{"compound": "AcPtBr", "space_group": "P-3m1", "method": "r2SCAN+rVV10", "nearest neighbours (Pt–Pt) [Å]": 2.70, "nearest neighbours (Pt–Ac) [Å]": 3.06, "nearest neighbours (Ac–Br) [Å]": 3.22}
{"compound": "Sr2RhPd3Sb4", "space_group": "P-4m2", "method": "r2SCAN", "nearest neighbours (Pd–Sb) [Å]": 2.65, "nearest neighbours (Rh–Sb) [Å]": 2.66, "nearest neighbours (Sr–Rh) [Å]": 3.50}
{"compound": "scandium cobalt boride Sc2Co21B6", "space_group": "No. 225", "method": "r2SCAN", "nearest neighbours (Co–B) [Å]": 2.08, "nearest neighbours (Co–Co) [Å]": 2.32, "nearest neighbours (Sc–Co) [Å]": 2.49}
{"compound": "rock salt BaSe", "method": "r2SCAN+rVV10", "nearest neighbours (Ba–Se) [Å]": 3.30}
{"compound": "AlSrSi5O2N7", "space_group": "No. 1", "method": "r2SCAN", "nearest neighbours (Si–O) [Å]": 1.62, "nearest neighbours (Si–N) [Å]": 1.68, "nearest neighbours (Al–O) [Å]": 1.78, "nearest neighbours (Sr–N) [Å]": 2.52}
{"compound": "iron zinc germanide Fe14ZnGe", "space_group": "No. 65", "method": "r2SCAN", "nearest neighbours (Fe–Fe) [Å]": 2.46, "nearest neighbours (Fe–Ge) [Å]": 2.50, "nearest neighbours (Fe–Zn) [Å]": 2.50}
{"compound": "Ag-Au-Zn compound Ag2Au6Zn3", "space_group": "No. 12", "method": "r2SCAN", "nearest neighbours (Au–Zn) [Å]": 2.67, "nearest neighbours (Ag–Zn) [Å]": 2.75}
{"compound": "sodium thallium magnesium iodide NaTlMgI4", "space_group": "No. 11", "method": "r2SCAN+rVV10", "nearest neighbours (Mg–I) [Å]": 2.70, "nearest neighbours (Na–I) [Å]": 3.17, "nearest neighbours (Tl–I) [Å]": 3.42}